DFT results

According to SCAN+rVV10, Ba₂O₉SrV₃ in No. 164 (remark: doubtful: it includes the strain energy of another functional's geometry) has an alloy formation enthalpy from the Pm3̄m parent compounds BaVO₃ and SrVO₃ of 1.932 meV atom⁻¹.